Computed values

Formula & Space group & System & Method & Remark & Result \\
\hline
Wulff shape of polar orthorhombic (Pca21) Hf0.5Zr0.5O2 & - & polar axis c, with water at a chemical potential of -1.0 eV from a free molecule's energy at 0 K, built from the faces (001), (010), (011), (100), (101), (110), (111) & r2SCAN+rVV10 & not checked against measurements & area share of the (111) faces 29 %; area share of the (100) faces 6 %; area share of the (010) faces 7 %; area share of the (001) faces 16 %; area share of the (110) faces 30 %; area share of the (011) faces 6 % \\
a-In–Ga–Zn–O with cation ratio In:Ga:Zn = 5:1:3 & - & Zn atom (bonded to 4 O; 2.63 Å from the defect) at an O vacancy holding two H (charge 0; as two H on metals; the missing O was bonded to 3 In and 1 Zn; nearest metals In at 1.9 Å, In at 2.5 Å, In at 2.5 Å, Zn at 2.6 Å and In at 3.6 Å) & DFT-r2SCAN & such values missed their lab check; a learned potential made the glass & nuclear quadrupole coupling constant C_Q of ⁶⁷Zn 30.1 MHz; quadrupole asymmetry parameter η 0.85 \\
m-hafnium(IV) oxide & - & rhodium-on-hafnium substitution (Rh$_{\mathrm{Hf}}$), M$_{tot}$ = 2 μ_B at q = +1, M$_{tot}$ = 1 μ_B at q = 0 & DFT-HSE06 & the spin is unsure; the host also self-traps holes; such energies were too low in their lab check & E$_{em}$ for hole capture at q = 0 (vertical, if radiative) 0.17 eV; E$_{abs}$ for hole photoemission to the valence band from q = +1 (vertical) 1.73 eV \\
MnP-type NiSi & Pnma & (011) top surface, current along [100], single crystal with fully diffuse surfaces & r2SCAN + a Boltzmann size-effect model & not checked against measurements; its bulk resistivity comes from a calculation that missed its lab check & thin-film resistivity at 295 K and 5 nm thickness 15.9 uOhm cm; thin-film resistivity at 295 K and 10 nm thickness 12.6 uOhm cm; thin-film resistivity at 295 K and 20 nm thickness 10.7 uOhm cm \\
amorphous SiBCN with 8% H (modelled as Si28B24N54C8H10) & - & reaction Si-C + H2O → Si-OH + H-C of one molecule with one Si-C bond, at one 1.82 Å bond picked for a low transition state, with the attacked Si bonded to 3 N and 1 C, and the leaving C to 1 B and 2 Si at angles of 106° and 133° to the bond & r2SCAN on r2SCAN+rVV10 geometries & the same calculation in r2SCAN+rVV10 missed its lab check on reaction energies; the glass is a bond-switching model; other bonds change too; this glass's gap and easiest reactions may be those of defects; the attacked bond doesn't fully break; counted from a lower form of the glass & E(product) − E(empty glass) − E(free molecule) -0.68 eV \\
interstitial H near the Si(110)/SiO$_2$ interface & - & 0.1 Å into the Si from interface 2, bonded to 2 Si at charge +1, bonded to 1 Si at charge -1, Fermi level at the VBM of Si, against H2 molecules & HISS & one site in one model; not checked against measurements & formation energy of the defect with charge q = 0 1.51 eV; formation energy of the defect with charge q = -1 2.35 eV \\
Ti_Zn at the 180° domain wall parallel to (21-30) in hexagonal wurtzite ZnO & - & IDB* domain wall, kink-to-kink distance 2½ cells, step carried by the kinks already present, charge state q = +2, planar defect density of 1 per 89 Å² of wall & HSE06 on r2SCAN+rVV10 geometries & not checked against measurements; uncorrected for its images' field, which can attract the wall & defect–wall interaction energy, with attraction counted as positive 0.147 eV; magnitude of the energy change of the defect from one domain to the other 0.001 eV \\
clean W(110) surface & - & tetrakis(dimethylamido)zirconium adsorbed on a full inhibitor layer of aniline (bound by aniline → C6H6N* + ½ H2; 2.0 per nm²), lateral cell area: 1.48 nm² & r2SCAN+rVV10 & its electronic state is in doubt & shortest distance from the molecule's H to the surface's W 2.41 Å; height of the precursor Zr atom above the topmost heavy atom of the undisturbed layer 3.3 Å; Q$_{Bader}$(adsorbate) -0.02 e \\
porous organosilicate glass (SiCOH) with a CH3:Si ratio of 2:3 (Si$_{27}$C$_{18}$O$_{45}$H$_{54}$ model) & - & one H2O molecule & transition-state theory on rev-vdW-DF2 on r2SCAN+rVV10 geometries & the same calculation in r2SCAN+rVV10 missed its lab check on average over such films; the glass is a bond-switching model; uncertain by an order of magnitude or more; a real film may be far more permeable; in some cells one of the path's saddles is unconfirmed, so the barrier may be too low, or a lower path may be missing & log10 permeability in mol/(m s Pa) at 200 °C (dilute-gas limit, median of 5 cells) -11.9; log10 permeability in mol/(m s Pa) at 400 °C (dilute-gas limit, median of 5 cells) -12.3 \\
gas-phase abstraction Ru(EtCp)(dmpd) + H → Ru(cyclo[C(CHCH3)CHCHCHCH])(dmpd) + H2 & - & dmpd: 2,4-dimethylpentadienyl & ωB97M-V//ωB97X-D3(BJ) & this method missed its lab check on activation energies & 298 K activation enthalpy for the doublet channel measured from the separated-reactant asymptote 23.4 kJ/mol \\
isolated neutral He–La atom pair & - & unrestricted formalism, lowest electronic state obtained & scalar-relativistic PBE0 & unlike r2SCAN's & net number of unpaired spins at a separation of 3 Å 1; net number of unpaired spins at a separation of 3.25 Å 1 \\
IrCl(CO)$_3$(a) + Si(CH$_3$)$_3$(a) → Ir(CO)$_3$(a) + SiCl(CH$_3$)$_3$(a) on an Ir(111) surface & - & - & r2SCAN+rVV10//rev-vdW-DF2 & the same calculation in rev-vdW-DF2 missed its lab check & ΔE‡ from the separately adsorbed reactants 1.52 eV \\
indium gallium zinc oxide (InGaZnO$_4$) & P2/m & pair made of zinc on the gallium site and gallium on the zinc site (Zn$_{\mathrm{Ga}}$–Ga$_{\mathrm{Zn}}$), ordered rows of gallium and zinc, defect charge 0 & DFT-r2SCAN & such values missed their lab check, which had only other elements & initial-state Zn 2p core-level binding energy shift relative to the pristine crystal for an atom 1.6 Å from the defect center -0.03 eV; initial-state Ga 2p core-level binding energy shift relative to the pristine crystal for an atom 1.6 Å from the defect center 0.12 eV; Ga 2p binding energy shift from the defect-free crystal in the initial-state approximation, for one atom 2.8 Å from the defect centre (lower value of 2 site types at this distance) -0.11 eV; Ga 2p BE(defective) − BE(pristine), initial state only, single atom, higher-valued of 2 kinds of site at 2.8 Å from the defect centre 0.13 eV; Zn 2p binding energy shift from the defect-free crystal in the initial-state approximation, for one atom 2.8 Å from the defect centre (lower value of 2 site types at this distance) -0.12 eV; Zn 2p BE(defective) − BE(pristine), initial state only, single atom, higher-valued of 2 kinds of site at 2.8 Å from the defect centre 0.10 eV \\
diamond cubic Si & Fd-3m & Ge on Si's site next to Zn on Si's site, charge 0, spin 1, about Cs symmetry, nucleus: Si with 4 Si at 2.36 to 2.37 Å, 6.68 Å from the atom with the most spin, mean of 2 alike & r2SCAN on HSE06 geometries & the ground state is unsure & Voronoi spin population of the atom 0.030 electrons \\
amorphous HfO2 on amorphous InGaZnO4 & - & In atom (bonded to 5 O at 2.08 to 2.18 Å; 2.6 Å from the defect's centre; 4.5 Å into the amorphous InGaZnO4 from the interface) at an O vacancy (charge 0; 5.2 Å into the amorphous InGaZnO4 from the interface) in a stack & PBEsol ΔSCF on HSE06 geometries & atoms' shifts narrowly missed their lab check; one small model of the interface & indium 3d binding energy minus its average over the interior of the amorphous InGaZnO$_4$ lacking the defect 0.05 eV; initial-state (IS) core-level shift ΔE$_{IS}$ of In 3d, with the mean binding energy inside the defect-free amorphous InGaZnO$_4$ taken as zero 0.12 eV; final-state term in ΔE$_B$(In 3d), taking the interior mean of the defect-free amorphous InGaZnO$_4$ as zero -0.07 eV \\
TiSi2 & Cmcm & interstitial Si & DFT-PBEsol & not checked against measurements & effective energy of formation of the defect at 300 °C, stoichiometric crystal 4.37 eV \\
gallium zinc oxide (amorphous, 5 Ga per 1 Zn) & - & O atom (bonded to 2 Ga and 1 Zn at 1.82 to 2.00 Å), melt-quench model no. 1, without defects & LAK on r2SCAN geometries & such values missed their lab check; a learned potential made the glass & ¹⁷O quadrupolar coupling constant C_Q 5.12 MHz \\
a-In–Ga–Zn–O with cation ratio In:Ga:Zn = 4:2:3 & - & Zn atom (bonded to 4 O; 3.59 Å from the defect) at an O vacancy holding one H (charge +1; as H on metal; the missing O was bonded to 3 In and 1 Zn; nearest metals In at 1.9 Å, Zn at 2.0 Å, In at 2.5 Å, In at 3.1 Å and Zn at 3.5 Å) & DFT-r2SCAN & such values missed their lab check; a learned potential made the glass & nuclear quadrupole coupling constant C_Q of ⁶⁷Zn -14.9 MHz; quadrupole asymmetry parameter η 0.28 \\
α-cristobalite SiO2(101) with 4.9 single silanols per nm² & - & reaction O-MoCl4* + BH3 → O-MoHCl3* + BH2Cl (ligand swap with a co-reactant; following O-H* + MoCl5 → O-MoCl4* + HCl; the grafted Mo is bonded to one O of the surface), 1.63 nm² cell & rev-vdW-DF2//r2SCAN+rVV10 & not checked against measurements & adsorption energy before reaction, E(adsorbed) − E(separated) -0.94 eV; energy of the separated products relative to the separated reactants 0.00 eV; reaction energy excluding product desorption (separated reactants to adsorbed products) -0.66 eV; product desorption energy 0.66 eV \\
Ta$_2$CrB$_2$ & P4/mbm & r²SCAN geometry & r2SCAN + spin-orbit coupling + Boltzmann transport with a constant mean free path & not checked against measurements & orbital MR (B ⊥ I, Bλ = 100 T nm, three-axis average) 1.9 %; orbital MR (B ⊥ I, Bλ = 1000 T nm, three-axis average) 74 %; orbital magnetoresistance with field parallel to current (average of three axes, B times mean free path = 100 T nm) 0.61 %; orbital magnetoresistance with field parallel to current (average of three axes, B times mean free path = 1000 T nm) 12 % \\
A15 Zr$_3$Au & - & r²SCAN geometry & r2SCAN + Boltzmann transport with a constant mean free path & not checked against measurements & orbital MR (B ⊥ I, Bλ = 100 T nm, three-axis average) 1.9 %; orbital MR (B ⊥ I, Bλ = 1000 T nm, three-axis average) 49 %; orbital magnetoresistance with field parallel to current (average of three axes, B times mean free path = 100 T nm) 0.80 %; orbital magnetoresistance with field parallel to current (average of three axes, B times mean free path = 1000 T nm) 10 % \\
unsupported monoclinic θ-Al$_2$O$_3$(001) film (C2/m, 6 cation layers) & - & indexing cell 11.8 × 2.9 × 5.6 Å, surface cell 2×1, HF coverage per face: 3 per 34 Å² & one-shot HSE06 on r2SCAN+rVV10 orbitals and geometries & not checked against measurements; some molecules are loosely bound and turn easily; sensitive to the arrangement of H; the k-mesh can miss a band edge & mean electron affinity χ of the two faces, referenced to the bulk conduction band minimum 2.79 eV \\
O(2×1)/Mo(110) with threefold-hollow adsorption at θ_O = 0.5 & - & C atom (in C3H7Cl2Si; bonded to 2 H and 2 C) of reacted Si(nPr)Cl3 (split into C3H7Cl2Si (on O) and Cl (on Mo)), at a coverage of 0.89/nm² & r2SCAN+rVV10 & other products may be lower & smallest bonded C–H distance 1.09 Å; largest bond length d(C–H) 1.11 Å; min. C-C bond distance 1.52 Å; length of the longest carbon–carbon bond 1.53 Å; height above the topmost non-hydrogen atom of the adsorbate-free surface 2.3 Å \\
Al in place of one Rh atom 3.7 Å below the Rh(100) surface & - & - & RPBE on rescaled rev-vdW-DF2 geometries & the same calculation in rev-vdW-DF2 missed its lab check on pure metals & Al-for-Rh substitution energy vs. solid aluminum and rhodium -1.69 eV \\
Ru(0001) with one fcc-bound H atom per top-layer Ru atom & - & C atom (in C4HF6; bonded to H and 2 C, and to Ru of the surface) of reacted hexafluorobutadiene (turned into C4HF6 (with H from the slab, on Ru)), at a coverage of 0.99/nm² & r2SCAN ΔSCF on r2SCAN+rVV10 geometries & its lab check passed, but had no case like this; other products may be lower & E$_B$(C 1s) (E$_F$ = 0, calibrated to one experimental line) 284.12 eV \\
silicon carbodiimide nitride (Si$_2$CN$_4$) & Aea2 & boron-on-nitrogen substitution (B$_{\mathrm{N}}$), 8b site, 1 C neighbours, mean distance 1.21 Å, μ$_i$ = μ$_i$(elemental phase) & r2SCAN with HSE06 band edges & not converged with the cell's size; not checked against measurements & ΔH$_f$ (E$_F$ = E$_{VBM}$ + E$_g$/2) 3.85 eV; equilibrium charge state for a mid-gap Fermi level 1 e \\
O3≡Ge• dangling bond near the GeO$_2$/Ge(001) interface & - & distance from interface 2 into the amorphous GeO$_2$: 3.6 Å & TASK & one site in one model; one charge is only metastable; not converged with the cell's size; the same calculation in HSE06 missed its lab check & E$_t$ − E$_v$ (+1/0), Ge -0.46 eV \\
the first transition state in the aqueous cleavage of the Si-O bond of Si(OH)3-OSiH3 (a cluster model of SiO2) by HF2⁻ & - & 4 further explicit waters, etchant at 1 mol/L, associative path; at this point: Si-F forms and H transfer & B3LYP-D4/C-PCM & - & Si–O(leaving group) distance 1.673 Å; magnitude of the unstable-mode frequency 160 cm-1; Si···F distance for the bond being formed 2.170 Å; angle θ between the incipient bond and the bond to the leaving group (LG) 177 deg \\
P-doped silica glass (PSG, atomic P/Si = 1/8, Si$_{32}$P$_4$O$_{74}$ supercell) & - & reaction P=O + HF → P(F)-OH of one molecule with one P=O bond, at one 1.46 Å bond picked as typical, with the attacked P bonded to 4 O, and the double bond's O to 1 P, before the molecule comes & r2SCAN+rVV10 & the glass is a bond-switching model & attacked-P Bader charge 3.78 e; Bader atomic charge of O in the double bond -1.48 e \\
CaZn$_2$Ge$_2$ & I4/mmm & r²SCAN geometry & r2SCAN + Boltzmann transport with a constant mean free path & this method missed its lab check; the bands' parts of the mean Hall coefficient nearly cancel, so unequal scattering could change even its sign & Hall carrier density at 295 K from the absolute value of the average Hall coefficient 5.72 ×10²² cm⁻³; Hall mobility per nanometre of carrier mean free path (T = 295 K) 0.458 cm² V⁻¹ s⁻¹ \\
aluminium (Al) & Fm-3m & Os_Al at the ISF on the (111) plane, ΔE = E(site) − E(bulk site) & r2SCAN (VASP) & not checked against measurements; the reference site may not be converged & segregation energy in a hexagonally stacked layer 1.2 Å from the fault centre 0.086 eV; segregation energy in a cubic-stacked layer 3.5 Å from the fault centre 0.144 eV; segregation energy in a cubic-stacked layer 5.8 Å from the fault centre -0.088 eV; segregation energy in a cubic-stacked layer 10.4 Å from the fault centre -0.049 eV \\
aqueous-phase ligand exchange between [WOF$_3$(OH)(H$_2$O)] and HF yielding [WOF$_4$(H$_2$O)] + H$_2$O & - & - & ωB97M-V/SMD//B3LYP-D4 with 12 explicit outer waters plus a DLPNO-CCSD(T) correction found without them & not checked against measurements, and ωB97M-V/SMD's mean absolute error on binding constants is 1.8 log units & log_10 K (25 °C) -5.1 \\